{"formula": "BeOsSi", "sg": "I4mm", "xc": "DFT-r2SCAN", "lattice parameter a [Å]": 2.990, "unit-cell parameter c [Å]": 7.596, "crystallographic density D_x [g/cc]": 11.11, "⟨d_NN⟩ [Å]": 2.455}
{"formula": "Ti3S2Te4", "sg": "P3m1", "case": "at 4 GPa", "xc": "r2SCAN+rVV10", "lattice parameter a [Å]": 3.572, "unit-cell parameter c [Å]": 18.36, "crystallographic density D_x [g/cc]": 5.875, "⟨d_NN⟩ [Å]": 2.583, "shortest bond length from Ti to its first coordination sphere [Å]": 2.396, "longest center-to-vertex distance in the Ti coordination polyhedron [Å]": 2.718}